DFT results

compound	case	method	remark	result
pristine Ru(0001)	bis(ethylcyclopentadienyl)ruthenium adsorbed on a full inhibitor layer of butanoic acid (bound by nPrCOOH → C4H7O2* + ½ H2; 6.3 per nm²), less one molecule per cell,, 1.57 nm² surface unit cell	transition-state theory on optB88-vdW//r2SCAN+rVV10	not checked against measurements; with estimated vibrations	log10(k_des/s⁻¹) for molecular desorption at 150 °C 11.3; log10(k_des/s⁻¹) for molecular desorption at 250 °C 12.6
amorphous Al₂O₃ with 7.2 OH per 100 Å² of surface	MoO2Cl2 adsorbed on a full inhibitor layer of butanoic acid (bound by nPrCOOH + OH* → C4H7O2* + H2O; 4.5 per nm²), 1.11 nm² surface unit cell	transition-state theory on optB88-vdW//r2SCAN+rVV10	not checked against measurements; one patch of a glass that a learned potential made; the slab has a lower form; with estimated vibrations	log10(k_des/s⁻¹) for molecular desorption at 250 °C 12.0; log10(k_des/s⁻¹) for molecular desorption at 400 °C 13.0
amorphous SiO₂ with 4.1 OH per 100 Å² of surface	tricarbonyl(trimethylenemethane)ruthenium adsorbed on a full inhibitor layer of (dimethylamino)trimethylsilane (bound by SiMe3(NMe2) + H* → SiC3H9* + C2H7N; 2.8 per nm²), 1.45 nm² surface unit cell	transition-state theory on optB88-vdW//r2SCAN+rVV10	not checked against measurements; one patch of a glass that a learned potential made; the slab has a lower form; with estimated vibrations	log10(k_des/s⁻¹) for molecular desorption at 150 °C 10.3; log10(k_des/s⁻¹) for molecular desorption at 250 °C 11.7; log10(k_des/s⁻¹) for molecular desorption at 350 °C 12.6
pristine W(110)	H2 adsorbed on a full inhibitor layer of bis(dimethylamino)dimethylsilane (bound by SiMe2(NMe2)2 → SiC4H12N* + C2H6N*; 1.3 per nm²), 1.48 nm² surface unit cell	transition-state theory on rev-vdW-DF2//r2SCAN+rVV10	r2SCAN+rVV10 missed its lab check on layers' densities and losses	log10(k_des/s⁻¹) for molecular desorption at 150 °C 12.1; log10(k_des/s⁻¹) for molecular desorption at 250 °C 12.0; log10(k_des/s⁻¹) for molecular desorption at 350 °C 12.0; log10(k_des/s⁻¹) for molecular desorption at 450 °C 11.9
pristine Cu(111)	(cyclopentadienyl)tris(dimethylamido)hafnium adsorbed on a full inhibitor layer of methanesulfonic acid (bound by MeSO3H → CH3SO3* + ½ H2; 5.4 per nm²), 1.48 nm² surface unit cell	transition-state theory on optB88-vdW//r2SCAN+rVV10	not checked against measurements; the reference layer relaxed to a lower form; with estimated vibrations	log10(k_des/s⁻¹) for molecular desorption at 150 °C 9.3; log10(k_des/s⁻¹) for molecular desorption at 250 °C 11.2; log10(k_des/s⁻¹) for molecular desorption at 350 °C 12.5
amorphous Si3N4 with 4.3 NH2 and 4.3 NH per nm²	tetrakis(dimethylamido)molybdenum adsorbed on a full inhibitor layer of acetic acid (bound by AcOH + NH2* → C2H3O2* + NH3; 4.3 per nm²), less one molecule per cell,, 1.16 nm² cell	transition-state theory on rev-vdW-DF2//r2SCAN+rVV10	not checked against measurements; one patch of a glass that a learned potential made; the slab has a lower form; with estimated vibrations	log10(k_des/s⁻¹) for molecular desorption at 150 °C 11.9
pristine Mo(110)	trimethylindium adsorbed on a full inhibitor layer of butanethiol (bound by BuSH → C4H9S* + ½ H2; 5.9 per nm²), less one molecule per cell,, 1.54 nm² surface unit cell	transition-state theory on optB88-vdW//r2SCAN+rVV10	not checked against measurements; with estimated vibrations	log10(k_des/s⁻¹) for molecular desorption at 150 °C 10.7; log10(k_des/s⁻¹) for molecular desorption at 250 °C 11.8; log10(k_des/s⁻¹) for molecular desorption at 350 °C 12.5
amorphous HfO₂ with 6.7 OH per 100 Å² of surface	tetrakis(dimethylamido)hafnium adsorbed on a full inhibitor layer of ethanol (bound by EtOH + OH* → C2H5O* + H2O; 5.9 per nm²), less one molecule per cell,, 1.19 nm² surface unit cell	transition-state theory on rev-vdW-DF2//r2SCAN+rVV10	not checked against measurements; one patch of a glass that a learned potential made; with estimated vibrations	log10(k_des/s⁻¹) for molecular desorption at 150 °C 12.1
w-CoO(0001) with a bridging OH density of 5.7 × 10¹⁴ cm⁻² (Co native oxide model)	H2 adsorbed on a full inhibitor layer of aniline (bound by aniline + OH* → C6H6N* + H2O; 3.6 per nm²), 1.40 nm² surface unit cell	transition-state theory on optB88-vdW//r2SCAN+rVV10	r2SCAN+rVV10 missed its lab check on layers' densities and losses; includes a rearrangement of the surface; the reference surface relaxed to a lower form; this method nearly closes the oxide's gap	log10(k_des/s⁻¹) for molecular desorption at 150 °C 12.0; log10(k_des/s⁻¹) for molecular desorption at 250 °C 12.2; log10(k_des/s⁻¹) for molecular desorption at 350 °C 12.4; log10(k_des/s⁻¹) for molecular desorption at 450 °C 12.5
H-passivated Si(100)-2×1 with each dimer atom bonded to one H	Si3H8 adsorbed, 1.18 nm² surface unit cell	transition-state theory on ωB97M-V//r2SCAN+rVV10	not checked against measurements	log10(k_des/s⁻¹) for molecular desorption at 150 °C 10.9; log10(k_des/s⁻¹) for molecular desorption at 250 °C 12.0; log10(k_des/s⁻¹) for molecular desorption at 350 °C 12.8
hydroxylated m-ZrO₂(1̄11) slab carrying 4.5 bridging OH per nm²	bis(ethylcyclopentadienyl)ruthenium adsorbed on a full inhibitor layer of acetylacetone (enol) (bound by Hacac + OH* → C5H7O2* + H2O; 3.0 per nm²), 1.33 nm² surface unit cell	transition-state theory on rev-vdW-DF2//r2SCAN+rVV10	not checked against measurements; with estimated vibrations	log10(k_des/s⁻¹) for molecular desorption at 150 °C 12.3
AlN(0001) with 0.75 ML NH₂ + 0.25 ML NH₃ on the surface Al atoms	trichloro(cyclopentadienyl)hafnium adsorbed, 1.00 nm² surface unit cell	transition-state theory on rev-vdW-DF2//r2SCAN+rVV10	not checked against measurements; the polar slab has an unscreened field	log10(k_des/s⁻¹) for molecular desorption at 150 °C 12.1